DFT results

platinum dialuminide (PtAl2) [Fm-3m, cubic], C1 structure, uniaxially strained normal to (100) with the lateral cell frozen | RPBE | true tensile stress (at 1.2% tensile strain): 1.90 GPa | true tensile stress (at 3% tensile strain): 4.50 GPa | true tensile stress (at 6% tensile strain): 8.34 GPa | true tensile stress (at 9% tensile strain): 11.6 GPa | true tensile stress (at 12% tensile strain): 14.4 GPa | true tensile stress (at 15% tensile strain): 16.8 GPa
amorphous indium gallium zinc oxide with an atomic ratio of In:Ga:Zn = 5:1:6, Zn atom (bonded to 5 O; to 4 O without the defect; 2.64 Å from the defect) at interstitial H (charge -1; as a hydroxyl; nearest metals Zn at 2.3 Å, Zn at 2.6 Å, In at 2.7 Å, In at 2.9 Å and In at 2.9 Å) | r²SCAN (remark: not checked against measurements; a learned potential made the glass; it may ionize in a larger cell; metals trap two of the electrons, and in HSE06 such forms are almost never as stable as charge +1; includes a lasting rearrangement of the glass; without the cell's charged background, about 0.2 eV higher per unit of positive charge; with the core hole its sign may differ) | initial-state Zn 1s binding-energy shift (relative to its element's mean in the defect-free film): -0.01 eV | initial-state Zn 1s binding-energy shift (relative to the same atom without the defect): -0.42 eV
OH/H-terminated Si(100)-(2×1) (one of each per dimer, all OH on the same side of the dimer row), S atom (in F2S, which has no bond to the surface; bonded to 2 F; accepting an H bond from O) of reacted SF4 (split into F2S (with no bond to the surface) and 2 × F (on Si)), adsorbed at a surface density of 0.85 × 10¹⁴ per cm² | PBEsol ΔSCF on r²SCAN+rVV10 geometries (remark: not checked against measurements; the surface is metastable, as it has a lower form; other products may be lower; less sure, as electrons probably drifted into a level that the hole pulls down; a charge-transfer final state, so the main line may lie higher) | core-level S 2p3/2 binding-energy shift (relative to S bonded to 4 F in gaseous SF4): -6.84 eV
amorphous indium gallium zinc oxide with an atomic ratio of In:Ga:Zn = 3:2:1, In atom (bonded to 5 O; to 6 O without the defect; 2.39 Å from the defect) at an O vacancy with one H 2.3 Å away (charge -1; as H on metal; the missing O was bonded to 2 In and 2 Ga; the metals nearest to the vacant site are In at 1.8 Å, Ga at 2.2 Å, In at 2.4 Å, Ga at 2.4 Å and In at 2.8 Å) | r²SCAN (remark: not checked against measurements; a learned potential made the glass; metals trap two of the electrons, and in HSE06 such forms are almost never as stable as charge +1; without the cell's charged background, about 0.2 eV higher per unit of positive charge; with the core hole its sign may differ) | initial-state In 1s binding-energy shift (relative to its element's mean in the defect-free film): 0.69 eV | initial-state In 1s binding-energy shift (relative to the same atom without the defect): 0.54 eV
BN [F-43m], N on B's site, charge -1, Cs symmetry | r²SCAN | mean distance from N to 2 N neighbours (for the defect's N): 1.455 Å | net spin moment: 1 μB
polar orthorhombic (Pca21) HfO2 with Si on 3.12% of the cation sites and Ce on 3.12% of the cation sites, stress-free, one quasi-random Hf30SiCeO64 cell | r²SCAN (remark: not checked against measurements) | computed band gap (counting any defect levels): 2.30 eV
vapor-phase conversion of TaH(CH3)2Cl2 and SiH4 into TaH2(CH3)Cl2 and SiH3CH3 by exchange of ligands | ωB97M-V//ωB97X-D3(BJ) (remark: not checked against measurements) | reaction enthalpy at 298 K: 7.4 kJ/mol | Gibbs energy of reaction at 100 °C and 1 bar: 2.5 kJ/mol | Gibbs energy of reaction at 200 °C and 1 bar: 1.2 kJ/mol | Gibbs energy of reaction at 300 °C and 1 bar: -0.2 kJ/mol | Gibbs energy of reaction at 400 °C and 1 bar: -1.5 kJ/mol
tantalum(III) nitride (TaN) [P-62m, hexagonal], Ag diffusion by exchange with a vacancy, substitutional on the Ta site, paired with V_Ta | RPBE on r²SCAN geometries (remark: not checked against measurements; activation energies built on it missed their lab check) | migration barrier (along [001]): 3.98 eV | upper bound on the migration barrier (in all three dimensions): 5.40 eV | top of the highest hop in which the guest moves (above the lowest guest-vacancy pair): 3.98 eV